Simulation summary

formula  system  functional  remark  Ba 3d BE shift referenced to the barium-on-hafnium defect with charge -2 [eV]  initial-state contribution to the Ba 3d core-level shift relative to substitutional Ba on the Hf site in charge state -2 [eV]  core-hole screening contribution to the Ba 3d binding-energy shift with respect to substitutional Ba_Hf with charge -2 [eV]
monoclinic hafnia  Si_Hf–Ba_Hf, charge -2, atom: Ba with 9 O at 2.38 to 3.36 Å, part of the defect  r²SCAN ΔSCF  such values missed their lab check, which had only other elements  0.54  0.53  0.01